Simulation summary

compound, space group, case, theory, remark, result
monoclinic Li5TaO5, C2/m, "Tm_Li, site 4i at 0.29 0 0.15, in the growth that favours it most", r2SCAN with HSE06 band edges, further charges may be stable, formation energy with Fermi level in mid gap -0.80 eV
Rb2S(111)/Ge4As2Te7(0001) junction, -, -, r2SCAN+rVV10 with HSE06 band edges, -, valence offset (film less substrate) -0.35 eV; conduction offset (film less substrate) 2.49 eV
triclinic AgIn3Se5, P1, -, r2SCAN+rVV10 and r2SCAN, -, hole polaron mass 0.58 m_e
cubic CdSe(111)A/Al4C3(0001) interface, -, -, r2SCAN+rVV10, -, work of separation 0.53 J/m²; shortest distance across 2.71 Å; interface dipole 0.71 eV
orthorhombic SrCaPdAu, Amm2, 197Au Mössbauer spectroscopy, r2SCAN meta-GGA, -, quadrupole splitting (Au) 2.20 mm/s; field gradient Vzz (Au) 20.7 ×10²¹ V/m²; field gradient's asymmetry (Au) 0.09
BaLa2, I4/mmm, -, r2SCAN meta-GGA, -, cohesive energy 3.22 eV/atom; states at Fermi level 1.12 per eV per atom; unenhanced Sommerfeld coefficient 7.92 mJ/(mol K²); density 5.02 g/cm³
Sr4Ti5Si4O22, C2/m, holes, r2SCAN+SOC, "The holes are so heavy that they may hop rather than move in bands, which the calculation assumes", highest power factor over relaxation time (900 K) 5.1 ×10¹⁰ W/(m K² s)
orthorhombic Ti6Fe5Ga, Immm, -, r2SCAN+SOC, -, magnetic anisotropy constant 0.028 MJ/m³; magnetic anisotropy energy 0.0058 meV per magnetic atom
rhombohedral Ba6RhAu2In, R3, -, r2SCAN meta-GGA, -, plasma frequency 1.13 eV; rms Fermi velocity 2.07 ×10⁵ m/s; resistivity times mean free path 87.1 ×10⁻¹⁶ Ω m²; lowest plasma frequency 0.95 eV; highest plasma frequency 1.41 eV; resistivity times mean free path along best axis 59.4 ×10⁻¹⁶ Ω m²
orthorhombic CrPd3Au2, Cmmm, -, r2SCAN+SOC, -, "orbital moments (spins along [1 −0.17 0], Cr) 0.022 μB; orbital moments (spins along [1 0.65 0], Cr) 0.011 μB"
Ni2W(CN)8, I4/mcm, at 300 K, r2SCAN meta-GGA, -, lattice thermal conductivity (a) 3.9 W/(m K); lattice thermal conductivity (b) 3.9 W/(m K); lattice thermal conductivity (c) 5.7 W/(m K)
trigonal Hg3GeO2F6, P-3m1, -, r2SCAN+rVV10, -, field gradient Vzz (Hg) -50.8 ×10²¹ V/m²; field gradient's asymmetry (Hg) 0.20; quadrupole coupling size (Hg) 475 MHz; highest NQR line (Hg) 239 MHz